{"formula": "NaCl-type InP", "xc": "LDA", "elastic constant C44 [GPa]": 30.54}
{"formula": "HfO9Sr3Ti2", "sg": "P4/mmm, #123", "case": "ε_biax = +2% in the (001) plane", "xc": "HSEsol", "calculated band gap [eV]": 3.08}